rutile-type VF₂
functional: r²SCAN
G-modulus: 28 GPa
Young's modulus (Y): 77 GPa

SrAlSi in P-6m2
functional: r²SCAN
G-modulus: 43 GPa
Young's modulus (Y): 103 GPa

HfMnCs₆O₆ in P2₁
functional: r2SCAN+U
G-modulus: 10 GPa
Young's modulus (Y): 26 GPa

V4Re3Os in Im-3m
functional: GGA-PBEsol
G-modulus: 158 GPa
Young's modulus (Y): 405 GPa

Ti₅ZrN₆ in C2/m
functional: r²SCAN
G-modulus: 184 GPa
Young's modulus (Y): 453 GPa

Sn₂ZnCdSb₄ in I4̄
functional: r2SCAN+rVV10
G-modulus: 23 GPa
Young's modulus (Y): 60 GPa

W₅SiB₂ in I4/mcm
functional: r²SCAN
G-modulus: 164 GPa
Young's modulus (Y): 421 GPa

Nb₂Ta₂C₃S₂ in R3m
functional: r2SCAN+D4
G-modulus: 67 GPa
Young's modulus (Y): 166 GPa

VLiO₃ in R3̄
functional: r2SCAN+rVV10
G-modulus: 59 GPa
Young's modulus (Y): 150 GPa

r-BN
functional: r2SCAN+rVV10
G-modulus: 102 GPa
Young's modulus (Y): 248 GPa
experimental value: BN (cubic, F-43m): shear modulus 409 GPa; BN (phase not stated): Young's modulus 83 GPa (ceramic, hot pressed, about 5% porosity)

BiInNa₂ in Fm3̄m
functional: r2SCAN+rVV10
G-modulus: 21 GPa
Young's modulus (Y): 51 GPa

LiPd3H4 in I4/mmm
functional: r²SCAN
G-modulus: 38 GPa
Young's modulus (Y): 104 GPa

NiLiO₂ in C2/m
functional: r2SCAN+U
G-modulus: 89 GPa
Young's modulus (Y): 219 GPa

Sc2H2S in P-3m1
functional: r²SCAN
G-modulus: 71 GPa
Young's modulus (Y): 173 GPa

Ca3CdO in Pm-3m
functional: GGA-PBEsol
G-modulus: 28 GPa
Young's modulus (Y): 71 GPa

MgV2N3 in P63/mmc
functional: r²SCAN
G-modulus: 198 GPa
Young's modulus (Y): 477 GPa